Compound; Symmetry; Functional; V/N [Å^3/atom]
Ca4Mn5CuNi2As8; Fmm2; r²SCAN; 19